## FeTi₂O₅ in P1̄, triclinic, substitutional S impurity at the O site (S_O) (next to 2 Fe and 2 Ti), on 1 of 20 sublattice sites
BEEF-vdW results
net spin moment of the cell: 0.000 μB
largest spin moment on one atom: 3.523 μB

## Rb₂Mn₃O₄ in P1̄, triclinic, substitutional Al impurity at the Mn site (Al_Mn) (site 2 of 2), on 1 of 12 sublattice sites
PBEsol+U results
remark: not the ground state; doubtful: the moment doesn't fit the electron count, so bands are partly filled on this k-mesh
net spin moment of the cell: 54.11 μB
largest spin moment on one atom: 4.657 μB

## PbZrO3 in P21/c, P substituting for O (next to 3 Zr), 1 in 24
DFT (LDA) results
net spin moment of the cell: 1 μB
largest spin moment on one atom: 0.395 μB

## MgVO3 in Cmcm, Ni substituting for V, 25% Ni
MS0 results
net spin moment of the cell: 5 μB
largest spin moment on one atom: 1.872 μB

## Al₂CO in I4̄2d, tetragonal, substitutional F impurity at the O site (F_O), on 1 of 8 sublattice sites
DFT (r2SCAN) results
remark: doubtful
net spin moment of the cell: 0.186 μB
largest spin moment on one atom: 0.004 μB

## BaSr3O4 in Pm-3m, As substituting for O (next to 6 Sr), 1 in 16
PBEsol+SOC results
net spin moment of the cell: 0.968 μB
largest orbital moment on one atom, in size: 0.052 μB

## MgSiO3 post-perovskite in Cmcm, Re substituting for Mg, 16.7% Re
DFT (r2SCAN) results
net spin moment of the cell: 1 μB
largest spin moment on one atom: 0.606 μB

## Cs2CdNiF6 in Fm-3m, Ga substituting for Cd, 1 in 4
HLE16 results
remark: not the ground state
net spin moment of the cell: 7 μB
largest spin moment on one atom: 1.622 μB

## YScN₂ in R3̄m, rhombohedral, neutral Y monovacancy (V_Y), 28-atom supercell
PBEsol+SOC results
remark: doubtful: the moment doesn't fit the electron count, so bands are partly filled on this k-mesh
net spin moment of the cell: 1.431 μB
largest spin moment on one atom: 0.147 μB
largest orbital moment on one atom, in size: 0.000 μB

## wolframite InTaO₄, substitutional Ca impurity at the In site (Ca_In), on 1 of 4 sublattice sites
DFT (r2SCAN) results
net spin moment of the cell: 1 μB
largest spin moment on one atom: 0.135 μB

## rocksalt SnSe in Fm3̄m, cubic, substitutional Nb impurity at the Sn site (Nb_Sn), 6.25% Nb doping
DFT (LDA) results
remark: doubtful: the moment doesn't fit the electron count, so bands are partly filled on this k-mesh
net spin moment of the cell: 2.118 μB
largest spin moment on one atom: 1.705 μB

## Bi₂Se₃O₁₀ in C2/c, monoclinic, substitutional Ge impurity at the Se site (Ge_Se) (4-fold site), on 1 of 6 sublattice sites
MGGAC results
net spin moment of the cell: 1.999 μB
largest spin moment on one atom: 0.287 μB

## NaLaHf₂O₆ in Imm2, orthorhombic, substitutional Sb impurity at the Hf site (Sb_Hf), on 1 of 8 sublattice sites
hybrid DFT (HSE06) results
remark: doubtful
net spin moment of the cell: 0.500 μB
largest spin moment on one atom: 0.184 μB

## Lu₂ZnO₄ in C2/m, monoclinic, substitutional Al impurity at the Zn site (Al_Zn), on 1 of 4 sublattice sites
r2SCAN+D3(BJ) results
net spin moment of the cell: 1 μB
largest spin moment on one atom: 0.077 μB

## CeCu2In in Fm-3m, neutral In vacancy, 32-atom cell
DFT (PBEsol) results
remark: doubtful
net spin moment of the cell: 2.409 μB

## Li5CrCl8 in Cmmm, neutral Li vacancy (site 2 of 2), 28-atom cell
DFT (r2SCAN) results
net spin moment of the cell: 5 μB
largest spin moment on one atom: 2.702 μB